ωB97M-V//r2SCAN+rVV10 run on Ge(100) (2×1) dimer surface, one OH and one H per dimer, OH on the same-side atom of successive dimers, reaction O-H* + AlMe2(OiPr) → O-AlMe(OiPr)* + CH4 (first ligand exchange), in-plane supercell area 1.28 nm² (remark: r2SCAN+rVV10 missed its lab check on barriers) finished: barrier height referenced to the adsorbed state = 1.14 eV, TS energy vs. separated reactants = -0.83 eV, energy barrier of the reverse surface reaction, from adsorbed products = 1.43 eV
HSE06-D3(BJ)//r2SCAN+rVV10 run on hydroxylated monoclinic HfO₂(1̄11) with 2.3×10¹⁴ cm⁻² terminal and 2.3×10¹⁴ cm⁻² bridging OH groups, reaction O-GaEt2* + H2O → O-GaEt(OH)* + C2H6 (co-reactant's ligand exchange; following O-H* + GaEt3 → O-GaEt2* + C2H6; the grafted Ga is bonded to one O and one OH of the surface), in-plane supercell area 1.31 nm² (remark: r2SCAN+rVV10 missed its lab check on barriers; a higher saddle may lie on the way; the barrier may be largely the molecule's release from another site; the saddle covers only a later part of the step) finished: barrier height referenced to the adsorbed state = 1.39 eV, TS energy vs. separated reactants = 0.06 eV
HSE06-D3(BJ)//r2SCAN+rVV10 with a ωB97M-V cluster correction run on amorphous SiO2 with 1.4 free OH per nm², etch step (*O)Si(OH)3 + H2O(g) + H2O(g) → *OH + H2O(g) + Si(OH)4(g) (H2O breaking the last Si-O back bond, with a second H2O as the proton's relay; once the site has reacted with 2 H2O), at the Si that starts bonded to O at 1.62, O at 1.63, O at 1.63 and O at 1.64 Å, whose 1.64 Å bond breaks, 1.45 nm² cell (remark: r2SCAN+rVV10 missed its lab check on barriers; a higher saddle may lie on the way; one patch of a glass that a learned potential made; one site of one small amorphous model; the barrier may be largely the molecule's release from another site; the surface is metastable, as it has a lower form) finished: E_act (adsorbed reactants → TS) = 2.33 eV, ETS (relative to separated reactants) = 0.10 eV, backward activation energy Ea,b (adsorbed products as reference) = 0.80 eV, overall Ea (max. rise from any state to a later one, incl. desorption) = 3.15 eV
HSE06-D3(BJ)//r2SCAN+rVV10 run on β-Si₃N₄(0001) with Cl and NH coverages of 6.0 and 6.0 nm⁻², etch step (*N)2SiCl2 + HCl(g) → (*N)SiCl3 + *NH (HCl breaking the Si-N back bond; once the site has reacted with 1 HCl; the site also has a dative bond to *NH2), A_cell = 1.50 nm² (remark: r2SCAN+rVV10 missed its lab check on barriers; a barrierless path may exist; a higher saddle may lie on the way; includes the relief of any strain from the step before; other bonds change too; the saddle covers only a later part of the step) finished: activation energy relative to the start of the reaction path = 4.14 eV, ETS (relative to separated reactants) = 2.02 eV
r2SCAN+rVV10 run on Si(100)(2×1) with two H atoms per dimer (one on each Si), etch step H(g) → H (on the site's neighbour Si), with the surface's Si-Si parted (the first reaction of H• near the Sn-Si back bond of (*Si)2(*SiH)SnH; Sn in place of the reacting Si atom), A_cell = 1.18 nm² (remark: this method missed its lab check on barriers; another bond may react more easily; no saddle was found; semilocal DFT tends to lower or remove radicals' barriers) finished: activation energy relative to the start of the reaction path = 0.00 eV
r2SCAN+rVV10 run on otherwise H-passivated Si(110) surface, reaction Cl* + H* → HCl(g) (recombinative desorption) at two top atoms that face each other across a trough (Si-Cl and Ge-H), in-plane supercell area 1.25 nm² (remark: this method missed its lab check on barriers) finished: E_act = 2.68 eV, energy barrier of the reverse surface reaction, from adsorbed products = 0.06 eV, effective energy barrier including the desorption step (largest climb from any state to any later state) = 2.84 eV